Simulation summary

Compound  Space group  System  Method  Result  expt.
Cs3Bi  P63/mmc  no spin  r2SCAN meta-GGA  calculated density 4.28 g/cc; cohesion energy 1.58 eV per atom  Cs3Bi (cubic, Fd-3m): density = 5.01 g/cm³ (calculated (X-ray) density)
BaAlBO4  R3  -  r2SCAN meta-GGA  calculated density 4.20 g/cc; energy relative to the most stable decomposition products 25 meV/atom; cohesion energy 6.40 eV per atom  -